Q: What does N12 give for O5Sc2SeSr3 (space group P4/mmm)?
A: The wavenumber of the lowest-lying optical phonon at the Brillouin zone centre (negative if imaginary) is 25.69 1/cm, the orientationally averaged electronic relative permittivity εr,∞ is 4.766, the n_avg (long-wavelength limit, mean over directions) is 2.183 and the birefringence (ne − no) is -0.012.

Task: estimate the SG4 result for Nb2RhV (space group P4/mmm) (+1.5% biaxial strain in the (001) plane).
Answer: wavenumber of the lowest-lying optical phonon at the Brillouin zone centre (negative if imaginary) 124.3 1/cm